Computed values

Within r2SCAN ΔSCF on r2SCAN+rVV10 geometries, a Ta atom (bonded to 5 Cl, and to O of the surface) of intact adsorbed TaCl5 on Si(100)-(2×1) with every dimer capped by one OH and one H, the OH groups aligned on one side of the row (coverage = 0.85/nm2) (remark: not checked against measurements; less sure for a transition metal in a compound) is found to have a Ta 4f7/2 initial-state shift vs. Ta bound to 5 Cl in TaCl5(g) of -0.63 eV.
Within HSE06-D3//r2SCAN+rVV10, MeOH adsorbed on dried amorphous SiO2, with strained, exposed Si and 1.4 free OH per nm² (coverage 0.69 × 10¹⁴ cm⁻², molecular state) (remark: the same calculation in r2SCAN+rVV10 missed its lab check; one small patch, and a learned potential made the glass; the surface is metastable, as it has a lower form) is found to have an adsorption energy, negative when adsorption is favourable of -1.24 eV.